Calculations on KLiBe2F6 [P1, no. 1] with r²SCAN+rVV10 yield a minimum optical phonon frequency at q = 0 of 55 cm⁻¹ and a highest phonon frequency at Γ with the non-analytical term correction of 1023 cm⁻¹. With r2SCAN, we obtain for UV2O8 [C2/m] a calculated electronic band gap of 1.57 eV. Calculations on LiScO2 [I41/amd] with a calculation of effective masses (r²SCAN on HSE06's structure, without spin-orbit coupling) yield a hole effective mass in the lightest direction of 1.20 mₑ, a largest principal effective mass of holes of 3.70 mₑ, a VB1–VB2 splitting at the VBM of 0.00 eV, a smallest vertical gap to the next band up among states near the conduction band edge of 0.83 eV and a smallest energy separation to the next band among states near the valence band maximum of 0.00 eV. Calculations on Ta8Al [I4/mmm, no. 139] with PBE yield an E_form of -0.04 eV atom⁻¹.